Simulation summary

At the PBEsol level, C on B's site next to a vacancy of N in h-BN in P63/mmc (at the measured lattice, charge +1, Cs symmetry) shows a mean C–N distance (defect C to 2 N neighbours) of 1.339 Å.